Formula & Space group & System & Theory & Remark & Result \\
\hline
Ti$_4$Ir$_3$PtGe$_4$ & #215 & - & r²SCAN & - & density of states within about 0.4 eV of the Fermi level 0.968 states/eV per atom; shear modulus (Hill average) 49.61 GPa; Young's modulus (Hill average) 135.9 GPa; highest zone-centre vibration of the computed cell 278.0 cm⁻¹; energy of mixing from TiPtGe and TiIrGe in the F-43m structure -2.056 meV/atom; Poisson's ratio (Hill average) 0.370 \\
Y$_4$HfZrN$_6$ & #12 & -3.6% biaxial strain in the (001) plane & AM05 & - & density of states within about 0.4 eV of the Fermi level 0.185 states/eV per atom \\
C2H3HgClN & P21/m & - & optB86b-vdW & - & density of states within about 0.4 eV of the Fermi level 0.100 states/eV per atom \\
Nb$_6$Pt$_3$CuNi$_2$ & #12 & - & LDA & - & density of states within about 0.4 eV of the Fermi level 0.712 states/eV per atom \\
Nb4Se3S5 & Cm & - & r2SCAN+rVV10 & - & density of states within about 0.4 eV of the Fermi level 0.519 states/eV per atom; energy of mixing from NbSe2 and NbS2 in the P-3m1 structure -0.012 meV/atom \\
LaCr$_2$Ge$_2$C & #123 & - & LDA+SOC & - & density of states within about 0.4 eV of the Fermi level 0.818 states/eV per atom; largest spin moment on one atom 0.997 μB; largest orbital moment on one atom, in size 0.001 μB \\
CaFe$_2$O$_3$ & #71 & - & PBEsol+SOC & - & density of states within about 0.4 eV of the Fermi level 0.667 states/eV per atom; largest spin moment on one atom 3.571 μB; largest orbital moment on one atom, in size 0.068 μB \\
fluorite-type platinum dialuminide & #225 & - & BEEF-vdW & - & density of states within about 0.4 eV of the Fermi level 0.402 states/eV per atom \\
BaSrLaHfO6 & Cm & - & HSEsol & doubtful: a missing or small moment may come from starting with too little spin, or none & density of states within about 0.4 eV of the Fermi level 0.678 states/eV per atom \\
LaTa$_2$Ir$_2$ & #69 & - & OFR2 & - & density of states within about 0.4 eV of the Fermi level 0.601 states/eV per atom \\
CaMg2La & Immm & - & HISS & - & density of states within about 0.4 eV of the Fermi level 0.655 states/eV per atom \\
1T-tungsten disulphide & - & - & HISS+SOC & - & density of states within about 0.4 eV of the Fermi level 0.283 states/eV per atom \\
Pd3RhCo6 & Amm2 & - & r²SCAN & - & density of states within about 0.4 eV of the Fermi level 0.886 states/eV per atom; spin polarisation near the Fermi level -64.30 %; largest spin moment on one atom 2.052 μB \\
La4Pb3SiO4 & I4mm & - & LDA & doubtful & density of states within about 0.4 eV of the Fermi level 0.331 states/eV per atom \\
CrB-type ScSi & Cmcm & - & rSCAN & - & density of states within about 0.4 eV of the Fermi level 0.494 states/eV per atom \\
Pb$_5$SnS$_5$Te & #156 & -2% biaxial strain in the (11-20) plane & rVV10 & - & density of states within about 0.4 eV of the Fermi level 0.074 states/eV per atom \\
1T-ZrTe2 & P-3m1 & - & OFR2 & - & density of states within about 0.4 eV of the Fermi level 0.278 states/eV per atom \\
GaAl$_3$N$_2$As$_2$ & #35 & - & HSE12 & - & density of states within about 0.4 eV of the Fermi level 0.089 states/eV per atom \\
Ga$_3$B$_3$As$_4$Sb$_2$ & #156 & on the lattice of Al3B3As4Sb2 & r²SCAN & - & density of states within about 0.4 eV of the Fermi level 0.103 states/eV per atom \\
spinel copper(II) gallate & - & - & PBEsol+SOC & - & density of states within about 0.4 eV of the Fermi level 0.495 states/eV per atom; largest spin moment on one atom 0.611 μB; largest orbital moment on one atom, in size 0.136 μB \\
Zn$_2$Pb$_2$BiAsSb$_2$ & #1 & - & r²SCAN & - & density of states within about 0.4 eV of the Fermi level 0.160 states/eV per atom; highest zone-centre vibration of the computed cell 223.9 cm⁻¹; energy of mixing from ZnPbAsSb and ZnPbBiSb in the Cc structure 4.687 meV/atom \\
FeBe3 & P4/mmm & - & GGA-PBEsol & not the ground state & density of states within about 0.4 eV of the Fermi level 0.526 states/eV per atom; largest spin moment on one atom 1.000 μB \\
cadmium(II) oxide & #194 & - & OFR2 & - & density of states within about 0.4 eV of the Fermi level 0.277 states/eV per atom \\
SrCdCu$_4$O$_6$ & #25 & - & HSE06 & - & density of states within about 0.4 eV of the Fermi level 0.217 states/eV per atom \\
V$_5$NbC$_2$N$_4$ & #38 & on the lattice of Ta5NbC2N4 & HSE06 & - & density of states within about 0.4 eV of the Fermi level 0.267 states/eV per atom \\
SrCa$_3$Rh$_6$Zn$_2$ & #160 & - & r²SCAN & - & density of states within about 0.4 eV of the Fermi level 0.793 states/eV per atom; highest zone-centre vibration of the computed cell 246.3 cm⁻¹; energy of mixing from Sr2Rh3Zn and Ca2Rh3Zn in the R-3m structure 5.373 meV/atom \\
ScRh$_5$ & #65 & - & GGA-PBEsol & - & density of states within about 0.4 eV of the Fermi level 1.152 states/eV per atom; highest zone-centre vibration of the computed cell 259.3 cm⁻¹ \\
Ca$_2$YSe$_3$ & #12 & - & r2SCAN+SOC & - & density of states within about 0.4 eV of the Fermi level 0.248 states/eV per atom \\
MgCuZnCdSe4 & I-4 & - & GGA-PBEsol & - & density of states within about 0.4 eV of the Fermi level 0.571 states/eV per atom; shear modulus (Hill average) 12.95 GPa; Young's modulus (Hill average) 36.19 GPa; highest zone-centre vibration of the computed cell 275.4 cm⁻¹; energy of mixing from MgCuZn2Se4 and MgCuCd2Se4 in the I-42m structure -0.084 meV/atom; Poisson's ratio (Hill average) 0.397 \\
WAlS$_4$ & #65 & - & optB88-vdW & - & density of states within about 0.4 eV of the Fermi level 0.552 states/eV per atom \\
niobium monosulfide & #63 & - & MS-PBEl & - & density of states within about 0.4 eV of the Fermi level 0.610 states/eV per atom \\
Ti$_8$NbVCo$_2$ & #139 & +2% biaxial strain in the (001) plane & GGA-PBEsol & - & density of states within about 0.4 eV of the Fermi level 1.579 states/eV per atom; energy relative to the unstrained cell 6.671 meV/atom; mean in-plane stress, positive in tension 3.511 GPa \\